Computed values

When the Pd-Pt-Zn compound PdPt₁₄Zn (space group #38) is calculated with r2SCAN meta-GGA, the formation enthalpy is -0.07 eV/atom.

We ran r2SCAN meta-GGA on the Ca-Pd-Zn compound Ca₅PdZn₄ (space group #123) and found that its formation enthalpy is -0.31 eV/atom.

We ran r2SCAN meta-GGA on Ce3Mn2P2N3 (space group I4/mmm) and found that its formation enthalpy is -1.33 eV/atom.

When the Mg-Ni-Au compound Mg₆NiAu₅ (space group #65) is calculated with r2SCAN meta-GGA, the formation enthalpy is -0.51 eV/atom.

When the thallium bismuth sulfide Tl₂Bi₈S₁₃ (space group #12) is calculated with r2SCAN+rVV10, the formation enthalpy is -0.47 eV/atom.

We ran r2SCAN meta-GGA on Y3AgSnSe7 (space group P63) and found that its formation enthalpy is -1.45 eV/atom.

When Ba2GdZrO6 (space group C2/m) is calculated with r2SCAN meta-GGA, the formation enthalpy is -3.25 eV/atom.

We ran r2SCAN+rVV10 on the rubidium barium protactinium sulfide Rb₃Ba₂PaS₆ (space group #12) and found that its formation enthalpy is -1.99 eV/atom.

When the potassium barium neptunium sulfide K₂BaNp₂S₇ (space group #139) is calculated with r2SCAN+rVV10, the formation enthalpy is -1.66 eV/atom.

We ran r2SCAN+rVV10 on Cs3NaHg2Cl8 (space group P-3m1) and found that its formation enthalpy is -1.68 eV/atom.

We ran r2SCAN meta-GGA on KSiBO₄ (space group #159) and found that its formation enthalpy is -2.72 eV/atom.

We ran r2SCAN meta-GGA on the scandium titanium tin nitride ScTi₃Sn₂N₂ (space group #156) and found that its formation enthalpy is -1.21 eV/atom.

When K2BaCeF8 (space group I-4m2) is calculated with r2SCAN meta-GGA, the formation enthalpy is -3.78 eV/atom.

When C18H12BeN2O2S2 (space group Aea2) is calculated with r2SCAN+rVV10, the formation enthalpy is -0.17 eV/atom.

We ran r2SCAN+rVV10 on Rb3YAc2Se6 (space group C2/m) and found that its formation enthalpy is -2.06 eV/atom.

When Na2CrF4 (space group P21/c) is calculated with r2SCAN+U, the formation enthalpy is -2.87 eV/atom.

When the yttrium cobalt rhodium oxide Y₂CoRhO₆ (space group #14) is calculated with r2SCAN+U, the formation enthalpy is -2.56 eV/atom.

When ThH2Cl2 (space group R-3m) is calculated with r2SCAN+rVV10, the formation enthalpy is -1.55 eV/atom.

When Sr7Re4O19 (space group C2/m) is calculated with r2SCAN meta-GGA, the formation enthalpy is -2.57 eV/atom.

We ran r2SCAN meta-GGA on the Ni-Ru-Rh compound Ni₂RuRh (space group #119) and found that its formation enthalpy is 0.07 eV/atom.

When the Yb-Co compound YbCo₂ (space group #227) is calculated with r2SCAN meta-GGA, the formation enthalpy is -0.06 eV/atom.

We ran r2SCAN+rVV10 on Sn₃Te₂I₂ (space group #12) and found that its formation enthalpy is -0.36 eV/atom.

We ran r2SCAN+rVV10 on the zirconium bromide ZrBr₂ (space group #2) and found that its formation enthalpy is -1.46 eV/atom. In the lab, ZrBr2 (trigonal) shows a formation enthalpy of -404.6 kJ/mol (298 K).

We ran r2SCAN+rVV10 on the palladium rhodium telluride PdRh₃Te₈ (space group #12) and found that its formation enthalpy is -0.43 eV/atom.